Simulation summary

r2SCAN meta-GGA gives orthorhombic Sc4BS3 [No. 65] a PDOS(E_F) of scandium 3d orbitals per eV per atom of Sc of 0.37, a PDOS(E_F) of boron 2p orbitals per eV per atom of B of 0.13 and a PDOS(E_F) of sulfur 3p orbitals per eV per atom of S of 0.043.
r2SCAN+rVV10 predicts that orthorhombic Y2LaSe4 [No. 63] has a PDOS(E_F) of lanthanum 5d orbitals per eV per atom of La of 0.45, a PDOS(E_F) of lanthanum 4f orbitals per eV per atom of La of 0.24, a PDOS(E_F) of yttrium 4d orbitals per eV per atom of Y of 0.52 and a PDOS(E_F) of selenium 4p orbitals per eV per atom of Se of 0.039.
r2SCAN+U gives monoclinic Ir2FeSr6O12 [No. 12] a PDOS(E_F) of strontium 4d orbitals per eV per atom of Sr of 0.010, a PDOS(E_F) of iron 3d orbitals per eV per atom of Fe of 0.090, a PDOS(E_F) of iridium 5d orbitals per eV per atom of Ir of 0.40 and a PDOS(E_F) of oxygen 2p orbitals per eV per atom of O of 0.043.
r2SCAN meta-GGA gives tetragonal Ga2AuSc3 [No. 123] a PDOS(E_F) of scandium 3d orbitals per eV per atom of Sc of 0.81, a PDOS(E_F) of gold 5d orbitals per eV per atom of Au of 0.14, a PDOS(E_F) of gallium 4s orbitals per eV per atom of Ga of 0.033 and a PDOS(E_F) of gallium 4p orbitals per eV per atom of Ga of 0.22.
r2SCAN meta-GGA predicts that monoclinic GaMg2As [No. 8] has a PDOS(E_F) of gallium 4s orbitals per eV per atom of Ga of 0.014, a PDOS(E_F) of gallium 4p orbitals per eV per atom of Ga of 0.25, a PDOS(E_F) of arsenic 4s orbitals per eV per atom of As of 0.008 and a PDOS(E_F) of arsenic 4p orbitals per eV per atom of As of 0.023.
r2SCAN meta-GGA gives tetragonal Ga2PtNiLa [No. 129] a PDOS(E_F) of lanthanum 5d orbitals per eV per atom of La of 0.74, a PDOS(E_F) of lanthanum 4f orbitals per eV per atom of La of 0.081, a PDOS(E_F) of nickel 3d orbitals per eV per atom of Ni of 0.51, a PDOS(E_F) of platinum 5d orbitals per eV per atom of Pt of 0.22, a PDOS(E_F) of gallium 4s orbitals per eV per atom of Ga of 0.039 and a PDOS(E_F) of gallium 4p orbitals per eV per atom of Ga of 0.51.
r2SCAN meta-GGA predicts that trigonal Ga4Zr8CN3 [No. 164] has a PDOS(E_F) of zirconium 4d orbitals per eV per atom of Zr of 0.51, a PDOS(E_F) of gallium 4s orbitals per eV per atom of Ga of 0.011, a PDOS(E_F) of gallium 4p orbitals per eV per atom of Ga of 0.17, a PDOS(E_F) of carbon 2p orbitals per eV per atom of C of 0.034 and a PDOS(E_F) of nitrogen 2p orbitals per eV per atom of N of 0.039.
r2SCAN meta-GGA predicts that orthorhombic Zn5Ag4Ca2 [No. 69] has a PDOS(E_F) of calcium 3d orbitals per eV per atom of Ca of 0.63, a PDOS(E_F) of silver 4d orbitals per eV per atom of Ag of 0.034 and a PDOS(E_F) of zinc 3d orbitals per eV per atom of Zn of 0.006.
r2SCAN meta-GGA predicts that monoclinic Pt4Ce2Si2P [No. 8] has a PDOS(E_F) of cerium 5d orbitals per eV per atom of Ce of 0.37, a PDOS(E_F) of cerium 4f orbitals per eV per atom of Ce of 0.96, a PDOS(E_F) of platinum 5d orbitals per eV per atom of Pt of 0.25, a PDOS(E_F) of silicon 3p orbitals per eV per atom of Si of 0.27 and a PDOS(E_F) of phosphorus 3p orbitals per eV per atom of P of 0.12.
r2SCAN meta-GGA gives Mg4GaBi2 [P1] a PDOS(E_F) of gallium 4s orbitals per eV per atom of Ga of 0.014, a PDOS(E_F) of gallium 4p orbitals per eV per atom of Ga of 0.32, a PDOS(E_F) of bismuth 6s orbitals per eV per atom of Bi of 0.009 and a PDOS(E_F) of bismuth 6p orbitals per eV per atom of Bi of 0.26.
r2SCAN+rVV10 predicts that monoclinic UTl2Rb3S6 [No. 12] has a PDOS(E_F) of thallium 6s orbitals per eV per atom of Tl of 0.39, a PDOS(E_F) of thallium 6p orbitals per eV per atom of Tl of 0.009, a PDOS(E_F) of uranium 6d orbitals per eV per atom of U of 0.12, a PDOS(E_F) of uranium 5f orbitals per eV per atom of U of 0.83 and a PDOS(E_F) of sulfur 3p orbitals per eV per atom of S of 0.17.
r2SCAN meta-GGA predicts that monoclinic Al8GaRh2 [No. 12] has a PDOS(E_F) of rhodium 4d orbitals per eV per atom of Rh of 0.20, a PDOS(E_F) of gallium 4s orbitals per eV per atom of Ga of 0.028, a PDOS(E_F) of gallium 4p orbitals per eV per atom of Ga of 0.25 and a PDOS(E_F) of aluminum 3p orbitals per eV per atom of Al of 0.17.
r2SCAN meta-GGA gives monoclinic Zn3PtSc [No. 11] a PDOS(E_F) of scandium 3d orbitals per eV per atom of Sc of 0.48, a PDOS(E_F) of platinum 5d orbitals per eV per atom of Pt of 0.11 and a PDOS(E_F) of zinc 3d orbitals per eV per atom of Zn of 0.005.
r2SCAN meta-GGA gives orthorhombic Pt3RhV12 [No. 47] a PDOS(E_F) of vanadium 3d orbitals per eV per atom of V of 1.15, a PDOS(E_F) of rhodium 4d orbitals per eV per atom of Rh of 0.51 and a PDOS(E_F) of platinum 5d orbitals per eV per atom of Pt of 0.42.
r2SCAN+rVV10 predicts that tetragonal Cu2EuKTe4 [No. 99] has a PDOS(E_F) of europium 5d orbitals per eV per atom of Eu of 0.068, a PDOS(E_F) of europium 4f orbitals per eV per atom of Eu of 2.23, a PDOS(E_F) of copper 3d orbitals per eV per atom of Cu of 0.13, a PDOS(E_F) of tellurium 5s orbitals per eV per atom of Te of 0.014 and a PDOS(E_F) of tellurium 5p orbitals per eV per atom of Te of 0.30.
r2SCAN meta-GGA predicts that tetragonal AlTi3 [No. 139] has a PDOS(E_F) of titanium 3d orbitals per eV per atom of Ti of 0.77 and a PDOS(E_F) of aluminum 3p orbitals per eV per atom of Al of 0.33.
r2SCAN meta-GGA predicts that Mn4As3 [C2/m] has a PDOS(E_F) of manganese 3d orbitals per eV per atom of Mn of 0.26, a PDOS(E_F) of arsenic 4s orbitals per eV per atom of As of 0.014 and a PDOS(E_F) of arsenic 4p orbitals per eV per atom of As of 0.21.
r2SCAN meta-GGA gives NbRhAs2 [Pnma] a PDOS(E_F) of niobium 4d orbitals per eV per atom of Nb of 0.70, a PDOS(E_F) of rhodium 4d orbitals per eV per atom of Rh of 0.51, a PDOS(E_F) of arsenic 4s orbitals per eV per atom of As of 0.019 and a PDOS(E_F) of arsenic 4p orbitals per eV per atom of As of 0.19.
r2SCAN meta-GGA gives orthorhombic Zn2AuIr [No. 65] a PDOS(E_F) of iridium 5d orbitals per eV per atom of Ir of 0.36, a PDOS(E_F) of gold 5d orbitals per eV per atom of Au of 0.033 and a PDOS(E_F) of zinc 3d orbitals per eV per atom of Zn of 0.010.
r2SCAN meta-GGA gives cubic InRh2Mg [No. 225] a PDOS(E_F) of rhodium 4d orbitals per eV per atom of Rh of 0.46, a PDOS(E_F) of indium 5s orbitals per eV per atom of In of 0.042 and a PDOS(E_F) of indium 5p orbitals per eV per atom of In of 0.19.
r2SCAN meta-GGA predicts that monoclinic Nb6CS2 [No. 14] has a PDOS(E_F) of niobium 4d orbitals per eV per atom of Nb of 0.62, a PDOS(E_F) of carbon 2p orbitals per eV per atom of C of 0.11 and a PDOS(E_F) of sulfur 3p orbitals per eV per atom of S of 0.062.
r2SCAN meta-GGA gives triclinic AuPt6B3 [No. 1] a PDOS(E_F) of platinum 5d orbitals per eV per atom of Pt of 0.31, a PDOS(E_F) of gold 5d orbitals per eV per atom of Au of 0.15 and a PDOS(E_F) of boron 2p orbitals per eV per atom of B of 0.22.
r2SCAN meta-GGA gives hexagonal ZnCuMg14 [No. 187] a PDOS(E_F) of copper 3d orbitals per eV per atom of Cu of 0.059 and a PDOS(E_F) of zinc 3d orbitals per eV per atom of Zn of 0.004.
r2SCAN meta-GGA gives tetragonal BiIn8 [No. 139] a PDOS(E_F) of indium 5s orbitals per eV per atom of In of 0.12, a PDOS(E_F) of indium 5p orbitals per eV per atom of In of 0.31, a PDOS(E_F) of bismuth 6s orbitals per eV per atom of Bi of 0.062 and a PDOS(E_F) of bismuth 6p orbitals per eV per atom of Bi of 0.45.